{"formula": "Nb3VSe6", "sg": "P6322", "case": "+0.75% uniaxial strain along [1-100]", "xc": "PET-OMat-S (machine-learned potential)", "total energy per atom referenced to zero strain [meV atom⁻¹]": 0.438, "σ (uniaxial, tension positive) [GPa]": 0.938}
{"formula": "orthorhombic Pt₄Co₂Ge₃", "sg": "Amm2", "case": "-1% (001) biaxial strain", "xc": "MACE-MPA-0 (machine-learned potential)", "total energy per atom referenced to zero strain [meV atom⁻¹]": 1.775, "mean in-plane normal stress in the tension-positive convention [GPa]": -1.999}
{"formula": "trigonal HgMg₂SeTe₂", "sg": "P3m1", "case": "+2.4% (0001) biaxial strain", "xc": "PET-OMAD-S+D3(BJ) (machine-learned potential)", "total energy per atom referenced to zero strain [meV atom⁻¹]": 7.247, "mean in-plane normal stress in the tension-positive convention [GPa]": 1.678}
{"formula": "monoclinic In₂GeSiO₇", "sg": "Cm", "case": "+1% (001) biaxial strain", "xc": "SevenNet-0 (machine-learned potential)", "total energy per atom referenced to zero strain [meV atom⁻¹]": 1.285, "mean in-plane normal stress in the tension-positive convention [GPa]": 1.597}